Computed values

Task: estimate the r2SCAN+rVV10 result for the reaction O-H* + SiMe3(OMe) → O-SiMe3* + MeOH (first ligand exchange) on OH-terminated amorphous SiO2 (4.1 OH/nm²) (surface cell area 1.45 nm²) (remark: not checked against measurements; one patch of a glass that a learned potential made).
Answer: ΔE_ads before reaction (negative if bound) -1.04 eV, reaction energy from separated reactants to separated products -0.46 eV, reaction energy to the adsorbed product state, referenced to the separated reactants, before desorption -0.84 eV and energy needed to release the adsorbed product into the gas phase 0.38 eV

Task: estimate the DFT-r2SCAN result for R3m InGaZnO4 with 25% of the In atoms replaced by B (3.1×10²¹ cm⁻³) (host crystal with unmixed Ga and Zn layers at its undoped r2SCAN lattice constants, regularly spaced neutral dopants on sites with mirror symmetry only, without spin-orbit effects) (remark: not checked against measurements; the host is distorted throughout the cell).
Answer: conduction-band velocity normalised to the undoped value, after correction for supercell folding, at the energy to which one electron per dopant would fill the band 0.93, unfolded conduction-band spectral weight at the Fermi level expected for one electron per dopant 77 %, boron admixture in the conduction band at the level reached if each dopant gave one electron 0.8 % and projected weight of the undoped conduction band on the atom to be replaced, at the level one electron per dopant would reach 6.0 %

Task: estimate the DFT-HSE06 result for Hf2S in P63/mmc, hexagonal (at the r2SCAN equilibrium geometry).
Answer: G/A (ballistic) across (0001) 0.233 ×10¹⁵ S/m², G/A (ballistic) across (10-10) 0.274 ×10¹⁵ S/m², G/A (ballistic) across (11-20) 0.277 ×10¹⁵ S/m² and G/A (ballistic) across (10-11) 0.277 ×10¹⁵ S/m²

Q: What does rev-vdW-DF2//r2SCAN+rVV10 give for the removal of one surface atom as CuCl(g) on Cu(100) slab, initially bare, with Cl surface coverage of 7.9 atoms per square nanometre (surface unit cell of 1.01 nm²) (remark: not checked against measurements; an upper bound)?
A: The ΔE_removal at the most favorable site found, with any ligands drawn from the surface is 3.42 eV.

Task: estimate the BEEF-vdW on rescaled rev-vdW-DF2 geometries result for Si-doped stepped Rh(211) (one dopant atom on the Rh site 0.7 Å below the surface) (remark: the same calculation in rev-vdW-DF2 missed its lab check on pure metals).
Answer: Si-for-Rh substitution energy vs. solid silicon and rhodium -1.99 eV and impurity segregation energy, E(this site) − E(same site type 4.5 Å deep) -0.84 eV

Q: What does HSE06 on r2SCAN+rVV10 geometries give for α-PbO2-type TiO2 with 3 Ga for Ti and 3 Ta for Ti in 8 formula units (one quasi-random cell, stress-free, space group P1) (remark: not checked against measurements; the α-PbO2-type cell's phonons weren't tested)?
A: The calculated E_gap is 4.8 eV.

Q: What does CCSD(T)//PBE0-D3(BJ) give for the gas-phase reaction BBr3(thf) → BBr3 + THF (thf: tetrahydrofuran)?
A: The bond dissociation energy at 298 K (as an enthalpy) is 86.6 kJ mol⁻¹.

Q: What does ωB97M-V//ωB97X-D3(BJ) give for gaseous AsO⁻ (anion of: arsenic monoxide)?
A: The spin multiplicity of the ground state is 3.

Task: estimate the ωB97M-V//ωB97X-D3(BJ) result for gaseous ZrH2F (name: fluorodihydridozirconium) (remark: a ground state's spin is unsure).
Answer: energy change on structural relaxation of the anion after vertical electron attachment -0.11 eV

Task: estimate the r2SCAN+rVV10 result for the band of the bend of GeH bonded to two Ge and Si (2 modes per cell) at the reacting site after the step Si-H* + Hf(NMe2)4 → Si-Hf(NMe2)3* + HNMe2 on Si0.5Ge0.5(100)-(2×1):H (one H bonded to each dimer atom) (1.2 nm² supercell) (remark: not checked against measurements; this method's intensities are noisy on Si and Ge, and weak ones by twofold or more; one random arrangement of the alloy; the product may have lower forms).
Answer: per-cell infrared absorption intensity for light polarized normal to the surface 0.3 km/mol

Task: estimate the PBEsol ΔSCF on r2SCAN+rVV10 geometries result for a Cl atom (bonded to Si; one of 3 alike) of intact adsorbed SiCl4 on Ru(0001)-p(2×2)-O (θ = 1/4, hcp sites) (adsorption density 0.99 nm⁻²) (remark: its lab check passed, but had no case like this; at best metastable, as a reacted form is lower).
Answer: Cl 2p3/2 binding energy (referenced to the Fermi level, calibrated to one measured line) 200.27 eV

Task: estimate the DFT-r2SCAN result for a freestanding (100) thin film (t = 1.24 nm) of CoSi2 in Fm-3m, cubic (9 atomic planes, Si termination on each side, ordered N adsorption on the top surface at 7.1 atoms nm⁻², [001] transport at 300 K) (remark: not checked against measurements).
Answer: width-normalized ballistic conductance at ΔEF = -0.2 eV 10.1 G₀/nm, width-normalized ballistic conductance at ΔEF = -0.1 eV 9.85 G₀/nm, width-normalized ballistic conductance at ΔEF = +0.1 eV 9.23 G₀/nm and width-normalized ballistic conductance at ΔEF = +0.2 eV 9.61 G₀/nm